| Crystal | Space group | Functional | Average energy of a set of vacancies [eV] |
|---|---|---|---|
| orthorhombic Ge₂Y | Cmcm, No. 63 | r2SCAN meta-GGA | 1.53 |
| hexagonal AlFe₃ScZr | P6₃mc, No. 186 | r2SCAN meta-GGA | 2.74 |
| orthorhombic AlCa₂La₂Si₃ | Imm2, No. 44 | DFT (PBEsol) | 1.85 |
| tetragonal Al₈Ca₃Mg | P4̄m2, No. 115 | r2SCAN meta-GGA | 1.18 |
| ScZrGe2 | I41md | r2SCAN+rVV10 | 2.03 |
| Co4GaAl3 | Im-3m | r2SCAN meta-GGA | 1.35 |
| monoclinic CoSi₃Zr₃ | C2/m, No. 12 | r2SCAN meta-GGA | 2.39 |
| orthorhombic Al₂CaNi | Cmcm, No. 63 | r2SCAN+rVV10 | 1.89 |